First-principles data

Within r2SCAN + Kubo-Greenwood on PBEsol geometries, Al randomly substituted for Ru in RuAl (ruthenium monoaluminide) (space group Pm3̄m) (concentration 24% on the ruthenium sublattice, 11.8 per 100 sites overall, frozen ions, orientationally averaged) (remark: not checked against measurements) is found to have an electrical resistivity in the T → 0 limit of 124 μΩ-cm and a residual resistivity per unit defect concentration of 11 μΩ cm per % of sites.